Computed values

(11-20) Cd₂Zn₃S₅ surface (R3m, #160), 5.9-Å-thick slab by AM05 → surface formation energy 0.44 J m⁻²